compound; symmetry; system; functional; remark; result
H-transfer step from adsorbed CH3CHI to the Ru(0001) surface, CH3CHI* → CH2CHI* + H*; -; -; rev-vdW-DF2; "a reactant or product has no intact minimum; further bonds break past the saddle"; "C-H distance in the transition state (breaking bond) 1.43 Å; magnitude of the transition state's imaginary frequency (rigid slab) 661 cm-1; net Bader charge on the adsorbate in the transition state 0.03 e; zero-point correction to the forward barrier -0.02 eV"
amorphous Si2N2O substrate exposing 1.7 NH2, 3.4 OH and 3.4 NH sites per square nanometer; -; "reaction O-[C3H9Si]* + MoO2Cl2 → O-MoOCl2(O[C3H9Si])* at a full inhibitor layer of (dimethylamino)trimethylsilane (bound by SiMe3(NMe2) + H* → SiC3H9* + C2H7N; 2.5 per nm²), 1.18 nm² cell, gas at 10 Pa"; transition-state theory on optB88-vdW//r2SCAN+rVV10; "not checked against measurements; its edge-sharing tetrahedra may be unusually reactive; one patch of a glass that a learned potential made; the product can fall back, so it assumes a further step that takes 1 s; the slab has a lower form; with estimated vibrations"; "log10 of the net rate per site in s⁻¹, ignoring competing reactions (250 °C) -13.9; log10 of the net rate per site in s⁻¹, ignoring competing reactions (400 °C) -12.6; log10 of the net rate per site in s⁻¹, ignoring competing reactions (550 °C) -12.9"
TlCu2S2; #139; r2SCAN structure; r2SCAN + SOC; -; "product ρλ of resistivity and mean free path (constant mean free path, along a) 16.2 ×10⁻¹⁶ Ω m²; product ρλ of resistivity and mean free path (constant mean free path, along c) 53.7 ×10⁻¹⁶ Ω m²; product ρλ of resistivity and mean free path (constant mean free path, from the conductivity's mean over directions) 21.1 ×10⁻¹⁶ Ω m²"
low-density amorphous structure of InGaZnO4 at 5.24 grams per cubic centimetre; -; "In atom (bonded to 5 O; 3.24 Å from the defect) at interstitial H (charge -1; as H on metal; nearest metals Zn at 1.8 Å, In at 1.9 Å, Zn at 2.7 Å, Ga at 2.7 Å and In at 2.8 Å)"; LAK on r2SCAN geometries; "such values missed their lab check, which had only other elements; a learned potential made the glass; usually not the lowest form at this charge; includes a lasting rearrangement of the glass"; quadrupole coupling C_Q of ¹¹⁵In 219 MHz